Relaxed structures from a DFT study of C on N's site next to Mg on Si's site in Si3N4 (P63/m)

They can include metastable forms and reference structures, such as a clean host or a free molecule. Learned potentials proposed many of the starting structures, and made any amorphous part.

A periodic cell (CMgN95Si71, charge -2, net moment 1 μB), relaxed in DD-r2SCAN (24.8% exact exchange):
168
Lattice="0 -13.1054 0 11.3496 -6.5527 0 -3.7832 6.5527 11.5686" pbc="T T T"
N 8.577 -15.276 0.741
Si 5.355 -14.619 0.729
Si 9.989 -14.263 0.741
N 5.202 -12.906 0.733
N 1.363 -11.172 0.717
N 8.933 -11.142 0.716
Si -0.204 -10.45 0.729
Si 7.361 -10.444 0.729
N 4.879 -8.771 0.685
N 0.007 -8.743 0.694
N 7.588 -8.74 0.727
Si 1.617 -8.067 0.692
Si 9.157 -8.06 0.718
Si 6.212 -7.71 0.714
N 8.932 -6.355 0.703
N 1.396 -6.337 0.667
N 5.145 -4.596 0.712
Si 3.573 -3.88 0.704
N 3.774 -2.172 0.704
N 1.008 -2.147 0.714
Si 2.404 -1.135 0.721
N 2.504 -8.637 1.945
N 10.336 -17.579 2.141
Si 4.014 -9.241 2.127
Si 1.366 -5.38 2.127
N 2.77 -4.351 2.136
N -0.027 -4.337 2.103
Si 7.743 -15.766 2.175
N 6.155 -15.099 2.166
N 2.38 -13.305 2.169
N 9.918 -13.306 2.171
Si 5.181 -11.978 2.185
Si 2.214 -11.571 2.171
Si 9.767 -11.596 2.165
N 3.819 -10.962 2.18
N 6.573 -10.956 2.176
N 9.983 -8.481 2.166
N 6.153 -6.767 2.165
Si 8.915 -5.416 2.154
Si 5.962 -5.051 2.168
N 7.546 -4.374 2.164
Si 0.201 -2.651 2.159
N 8.453 -15.209 3.62
Si 5.353 -14.643 3.624
Si 9.931 -14.285 3.616
N 5.225 -12.929 3.623
N 1.368 -11.133 3.614
N 8.948 -11.129 3.617
Si -0.261 -10.483 3.61
Si 7.367 -10.447 3.62
N -0.236 -8.855 3.61
N 4.8 -8.752 3.617
N 7.561 -8.739 3.614
Mg 1.596 -8.279 3.615
Si 9.137 -8.056 3.607
Si 6.167 -7.719 3.616
C 1.366 -6.274 3.616
N 8.921 -6.35 3.607
N 5.125 -4.607 3.615
Si 3.54 -3.899 3.616
N 1.005 -2.164 3.61
N 3.766 -2.188 3.619
Si 2.4 -1.144 3.613
N -1.367 -1.929 5.045
Si 5.181 -11.979 5.062
Si 2.214 -11.572 5.057
N 3.82 -10.963 5.061
N 6.573 -10.957 5.064
Si 4.015 -9.242 5.108
N -1.431 -6.753 5.061
N 6.151 -6.768 5.067
Si 1.365 -5.38 5.105
Si 8.915 -5.415 5.059
Si 5.963 -5.051 5.062
Si -1.584 -5.042 5.069
N 2.77 -4.351 5.095
N 7.545 -4.372 5.06
N -0.028 -4.337 5.126
Si 0.2 -2.65 5.061
Si 7.743 -2.659 5.064
N 6.155 -1.993 5.085
N 2.381 -0.2 5.057
N -1.013 2.081 5.078
N 2.505 -8.636 5.284
N 8.575 -15.271 6.499
N 5.204 -12.908 6.518
N 1.364 -11.172 6.511
N 8.931 -11.143 6.518
Si -0.203 -10.447 6.49
Si 7.359 -10.444 6.512
N 0.009 -8.741 6.528
N 7.586 -8.74 6.5
Si 1.619 -8.066 6.537
Si 9.155 -8.059 6.492
Si -1.359 -7.708 6.493
Si 6.21 -7.711 6.519
N 8.929 -6.353 6.506
N 5.146 -4.595 6.518
Si 3.573 -3.882 6.527
N 3.775 -2.174 6.538
N 1.01 -2.148 6.504
Si 5.356 -1.516 6.524
Si 2.404 -1.138 6.504
N 4.879 -8.775 6.551
N 1.397 -6.336 6.565
N -1.403 -6.758 7.948
N 7.564 -4.36 7.944
Si 0.213 -2.657 7.948
Si 7.781 -2.656 7.948
N -1.359 -1.949 7.927
Si -2.412 1.158 7.936
Si 2.201 1.514 7.949
N -1.014 2.168 7.943
Si 5.159 -11.95 7.952
N 3.784 -10.919 7.959
N 6.56 -10.946 7.959
Si 3.996 -9.206 7.965
N 2.432 -8.493 8.021
N 6.169 -6.755 7.962
Si 1.374 -5.401 7.984
Si -1.58 -5.041 7.955
Si 5.985 -5.041 7.957
N 0 -4.361 7.98
N 2.769 -4.376 7.976
N 6.199 -1.963 7.963
N 2.392 -0.201 7.956
Si 7.361 -10.442 9.402
N 0.006 -8.731 9.405
N 4.807 -8.723 9.42
N 7.572 -8.734 9.38
Si 1.59 -8.053 9.429
Si -1.366 -7.697 9.393
Si 6.196 -7.703 9.409
N 1.396 -6.338 9.435
N -2.414 -4.593 9.4
N 5.154 -4.592 9.403
Si 3.578 -3.89 9.413
N 1.025 -2.165 9.387
N 3.791 -2.182 9.414
Si -2.195 -1.5 9.366
Si 5.37 -1.507 9.404
Si 2.414 -1.149 9.397
N -2.39 0.214 9.368
N 5.185 0.207 9.396
N 1.367 1.957 9.396
Si -0.207 2.669 9.384
N -2.765 4.394 9.393
Si 5.155 -11.951 10.839
N 3.782 -10.918 10.843
N 6.555 -10.945 10.842
N -1.396 -6.752 10.838
Si -1.582 -5.036 10.847
Si 5.988 -5.044 10.849
N 7.567 -4.361 10.817
Si 7.782 -2.659 10.838
Si 0.211 -2.65 10.84
N 6.208 -1.951 10.843
N -1.354 -1.938 10.776
N 2.39 -0.202 10.84
Si -2.407 1.151 10.818
Si 2.2 1.512 10.841
N -1.016 2.18 10.823
Si 3.996 -9.21 10.86
N 2.417 -8.516 10.869
N 6.162 -6.76 10.853
Si 1.372 -5.393 10.868
N -0.001 -4.361 10.856
N 2.776 -4.39 10.854

A periodic cell (CMgN95Si71, net moment 1 μB), relaxed in r2SCAN:
168
Lattice="0 -13.173 0 11.4081 -6.5865 0 -3.8027 6.5865 11.6245" pbc="T T T"
N 8.621 -15.344 0.719
Si 5.374 -14.706 0.715
Si 10.027 -14.326 0.714
N 5.124 -13.009 0.682
N 1.353 -11.216 0.722
N 8.988 -11.203 0.715
Si -0.213 -10.489 0.716
Si 7.37 -10.539 0.698
N 0 -8.779 0.685
N 4.788 -8.736 0.728
Si 1.59 -8.107 0.717
N 1.421 -6.386 0.719
N 9.024 -6.377 0.733
N 5.185 -4.64 0.737
Si 3.597 -3.933 0.731
N 1.002 -2.166 0.732
N 3.789 -2.222 0.729
Si 2.418 -1.162 0.728
N 7.602 -8.796 0.829
Si 9.19 -8.107 0.761
Si 6.214 -7.761 0.764
N 6.423 -11.007 1.961
Si 5.13 -12.03 2.128
N 0.034 -4.394 2.136
N 10.38 -17.55 2.169
Si 7.812 -15.831 2.176
N 6.227 -15.134 2.17
N 2.371 -13.388 2.181
N 10.022 -13.384 2.158
Si 2.167 -11.668 2.185
Si 9.839 -11.65 2.184
N 3.739 -10.993 2.184
Si 3.991 -9.295 2.168
N 2.412 -8.567 2.171
N 10.026 -8.547 2.229
N 6.21 -6.811 2.236
Si 1.394 -5.438 2.173
Si 8.998 -5.409 2.171
Si 6.026 -5.062 2.193
N 2.801 -4.43 2.181
N 7.611 -4.384 2.183
Si 0.22 -2.691 2.19
N 8.621 -15.326 3.629
Si 5.393 -14.673 3.626
Si 10.03 -14.305 3.627
N 5.169 -12.964 3.617
N 1.324 -11.229 3.637
N 9.134 -11.197 3.628
Mg 7.312 -10.594 3.585
Si -0.227 -10.478 3.631
N -0.004 -8.771 3.626
N 4.782 -8.783 3.634
Si 1.59 -8.109 3.627
N 1.424 -6.385 3.629
N 9.064 -6.337 3.638
N 5.19 -4.559 3.619
Si 3.592 -3.896 3.623
N 1.063 -2.213 3.628
N 3.808 -2.188 3.635
Si 2.431 -1.155 3.633
Si 9.326 -8.049 3.729
Si 6.09 -7.683 3.726
C 7.636 -8.539 4.45
Si 5.121 -12.048 5.105
Si 2.16 -11.673 5.089
N 3.737 -11.004 5.089
Si 3.985 -9.311 5.089
N 2.418 -8.568 5.085
N -1.386 -6.792 5.096
N 5.994 -6.68 5.118
Si 1.412 -5.446 5.086
Si 8.985 -5.379 5.087
Si -1.548 -5.058 5.057
Si 5.986 -4.964 5.093
N 0.056 -4.396 5.128
N 2.811 -4.421 5.079
N 7.599 -4.361 5.085
Si 0.315 -2.703 5.108
Si 7.817 -2.638 5.085
N 6.229 -1.951 5.088
N -1.188 -1.874 5.129
N 2.367 -0.219 5.095
N -1.031 2.216 5.096
N 6.437 -11.048 5.23
N 7.627 -8.696 5.996
N 8.624 -15.333 6.544
N 9.003 -11.171 6.531
Si 7.376 -10.608 6.483
N 4.806 -8.767 6.54
Si 1.593 -8.11 6.539
Si -1.376 -7.733 6.541
Si 6.119 -7.672 6.502
N 1.43 -6.389 6.538
N 9.013 -6.346 6.537
Si 3.583 -3.899 6.538
N 3.804 -2.197 6.543
Si -2.1 -1.448 6.5
N 5.134 -13.002 6.569
N 1.351 -11.218 6.554
Si -0.214 -10.484 6.552
N 0.002 -8.776 6.553
N 5.189 -4.542 6.562
N 1.079 -2.204 6.576
Si 5.389 -1.527 6.552
Si 2.443 -1.146 6.56
Si 5.185 -12.014 7.984
N 3.802 -10.975 7.995
N 6.602 -10.968 7.991
Si 4.002 -9.265 7.999
N 2.422 -8.567 7.993
N -1.413 -6.786 7.996
N 6.212 -6.793 7.968
Si 1.385 -5.436 7.986
Si -1.589 -5.063 7.991
Si 6.027 -5.042 7.987
N 0.003 -4.392 8.001
N 2.786 -4.416 7.977
N 7.615 -4.38 7.986
Si 0.226 -2.685 7.996
Si 7.818 -2.66 7.997
N -1.384 -1.966 7.97
N 6.233 -1.967 8.006
N 2.395 -0.203 8.015
Si -2.416 1.177 8.002
Si 2.209 1.518 8.001
N -1.018 2.187 8.005
N 7.606 -8.776 9.333
Si 7.409 -10.5 9.438
N -0.005 -8.782 9.45
N 4.817 -8.756 9.442
Si 1.586 -8.106 9.444
Si -1.385 -7.738 9.449
Si 6.217 -7.742 9.43
N 1.403 -6.386 9.431
N -2.419 -4.611 9.448
N 5.189 -4.623 9.433
Si 3.602 -3.92 9.42
Si -2.211 -1.508 9.43
N -2.393 0.21 9.439
N 5.231 0.215 9.446
N 1.006 -2.162 9.451
N 3.806 -2.197 9.46
Si 5.396 -1.513 9.459
Si 2.422 -1.158 9.464
N 1.377 1.962 9.459
Si -0.205 2.676 9.457
N -2.791 4.418 9.454
N 2.791 -4.421 10.837
Si 5.193 -12.014 10.898
N 3.807 -10.98 10.9
N 6.585 -10.978 10.887
Si 4.008 -9.261 10.898
N 2.421 -8.57 10.892
N -1.419 -6.795 10.901
N 6.208 -6.797 10.877
Si 1.382 -5.435 10.888
Si -1.589 -5.071 10.904
Si 6.015 -5.067 10.897
N 0 -4.387 10.9
N 7.608 -4.391 10.883
Si 0.201 -2.672 10.899
Si 7.807 -2.673 10.907
N -1.392 -1.978 10.879
N 6.217 -1.971 10.922
N 2.411 -0.22 10.928
Si -2.422 1.157 10.899
Si 2.22 1.506 10.908
N -1.014 2.165 10.902

A periodic cell (CMgN95Si71, charge -2, net moment 1 μB), relaxed in r2SCAN:
168
Lattice="0 -13.173 0 11.4081 -6.5865 0 -3.8027 6.5865 11.6245" pbc="T T T"
N 8.621 -15.354 0.745
Si 5.383 -14.695 0.733
Si 10.041 -14.336 0.744
N 5.229 -12.972 0.736
N 1.37 -11.229 0.721
N 8.978 -11.201 0.72
Si -0.205 -10.504 0.733
Si 7.399 -10.498 0.732
N 0.008 -8.788 0.699
N 4.904 -8.816 0.688
N 7.627 -8.785 0.73
Si 1.626 -8.108 0.695
Si 9.204 -8.101 0.721
Si 6.244 -7.75 0.717
N 1.404 -6.37 0.671
N 8.978 -6.388 0.707
N 5.171 -4.62 0.716
Si 3.591 -3.9 0.707
N 1.014 -2.158 0.718
N 3.794 -2.183 0.707
Si 2.416 -1.141 0.724
N 2.516 -8.679 1.956
Si 4.034 -9.287 2.137
Si 1.373 -5.41 2.141
N -0.027 -4.36 2.113
N 2.784 -4.374 2.146
N 10.39 -17.671 2.152
Si 7.783 -15.847 2.186
N 6.188 -15.177 2.177
N 2.391 -13.373 2.18
N 9.969 -13.375 2.182
Si 5.207 -12.039 2.195
Si 9.817 -11.656 2.176
Si 2.225 -11.631 2.182
N 3.838 -11.017 2.19
N 6.607 -11.013 2.186
N 10.036 -8.525 2.177
N 6.184 -6.802 2.176
Si 8.961 -5.444 2.164
Si 5.993 -5.077 2.178
N 7.584 -4.396 2.174
Si 0.202 -2.664 2.169
N 8.497 -15.286 3.637
Si 5.38 -14.718 3.642
Si 9.984 -14.36 3.634
N 5.252 -12.996 3.641
N 1.374 -11.19 3.631
N 8.993 -11.187 3.634
Si -0.262 -10.537 3.628
Si 7.405 -10.501 3.637
N -0.237 -8.9 3.628
N 4.823 -8.796 3.635
N 7.6 -8.784 3.631
Mg 1.603 -8.317 3.632
Si 9.184 -8.097 3.624
Si 6.198 -7.759 3.634
N 8.967 -6.383 3.624
C 1.369 -6.306 3.634
N 5.151 -4.632 3.633
Si 3.559 -3.92 3.633
N 1.011 -2.175 3.627
N 3.786 -2.199 3.637
Si 2.413 -1.15 3.63
Si 5.208 -12.041 5.086
Si 2.226 -11.632 5.081
N 3.839 -11.019 5.085
N 6.607 -11.014 5.089
Si 4.035 -9.289 5.133
N -1.438 -6.788 5.086
N 6.182 -6.803 5.092
Si 1.372 -5.409 5.127
Si 8.961 -5.443 5.083
Si -1.592 -5.069 5.094
Si 5.994 -5.078 5.087
N 2.784 -4.374 5.12
N 7.584 -4.395 5.085
Si 0.201 -2.664 5.085
Si 7.783 -2.673 5.088
N 6.187 -2.003 5.109
N -1.373 -1.938 5.069
N 2.393 -0.201 5.081
N -1.018 2.09 5.103
N -0.028 -4.359 5.151
N 2.518 -8.677 5.307
N 8.62 -15.349 6.531
N 5.231 -12.974 6.549
N 1.371 -11.23 6.542
N 8.976 -11.202 6.549
Si -0.204 -10.501 6.522
Si 7.397 -10.498 6.544
N 7.625 -8.785 6.531
Si 9.202 -8.1 6.524
Si -1.366 -7.747 6.525
N 8.975 -6.386 6.537
N 5.172 -4.619 6.55
N 1.015 -2.159 6.535
Si 2.416 -1.144 6.535
N 0.01 -8.786 6.559
N 4.904 -8.82 6.583
Si 1.628 -8.107 6.568
Si 6.242 -7.751 6.551
N 1.404 -6.369 6.596
Si 3.592 -3.902 6.559
N 3.795 -2.185 6.569
Si 5.383 -1.523 6.556
Si 5.186 -12.012 7.991
N 3.804 -10.975 7.997
N 6.594 -11.004 7.997
Si 4.017 -9.253 8.004
N -1.411 -6.792 7.987
N 6.2 -6.79 8.001
Si 1.381 -5.43 8.022
Si -1.589 -5.067 7.993
Si 6.016 -5.067 7.996
N 0 -4.383 8.019
N 2.783 -4.4 8.014
N 7.603 -4.383 7.983
Si 0.214 -2.671 7.986
Si 7.821 -2.669 7.986
N -1.366 -1.959 7.965
N 6.232 -1.973 8.001
N 2.404 -0.202 7.994
Si -2.424 1.164 7.975
Si 2.213 1.522 7.987
N -1.019 2.178 7.981
N 2.445 -8.536 8.06
Si 7.399 -10.496 9.447
N 0.007 -8.776 9.45
N 7.611 -8.779 9.426
Si -1.373 -7.736 9.439
N -2.427 -4.617 9.445
N 5.18 -4.617 9.449
N 1.031 -2.176 9.431
Si -2.205 -1.508 9.411
Si 5.398 -1.515 9.449
Si 2.426 -1.155 9.442
N -2.402 0.215 9.414
N 5.212 0.208 9.441
N 1.373 1.967 9.441
Si -0.208 2.682 9.429
N -2.779 4.418 9.438
N 4.832 -8.768 9.466
Si 1.599 -8.095 9.475
Si 6.228 -7.743 9.455
N 1.403 -6.371 9.48
Si 3.596 -3.91 9.458
N 3.81 -2.193 9.459
N -1.36 -1.948 10.828
Si 5.182 -12.013 10.892
N 3.801 -10.974 10.895
N 6.589 -11.002 10.895
Si 4.017 -9.257 10.913
N 2.43 -8.56 10.922
N -1.403 -6.787 10.891
N 6.194 -6.794 10.906
Si 1.379 -5.421 10.921
Si -1.59 -5.062 10.9
Si 6.019 -5.07 10.902
N -0.001 -4.383 10.909
N 2.791 -4.414 10.907
N 7.606 -4.384 10.869
Si 0.213 -2.663 10.892
Si 7.822 -2.673 10.891
N 6.241 -1.96 10.895
N 2.402 -0.203 10.892
Si -2.419 1.156 10.871
Si 2.211 1.52 10.893
N -1.021 2.19 10.876
